Calculated properties

Crystal & Space group & Case & Functional & Calculated E$_g$ [eV] \\
\hline
In2BP3 & I-4m2 & +1.5% uniaxial strain along [001] & GGA-PBEsol & 0.2 \\
AsCl$_3$FRb & #1 & -4.5% biaxial strain parallel to (001) & HSE06 hybrid DFT & 4.7 \\